The etch step (*Si)GeCl3 + Cl2(g) → *SiCl + GeCl4(g) (Cl2 breaking the last Ge-Si back bond; once the site has reacted with 2 Cl2; Ge in place of the reacting Si atom) on Si(100)-(2×1) passivated with one Cl per dimer atom (two per dimer) (cell area 1.18 nm²) was studied in r2SCAN+rVV10 (remark: includes the strain of a crowded layer), where its ZPE(separated products) − ZPE(separated reactants) equals 0.04 eV.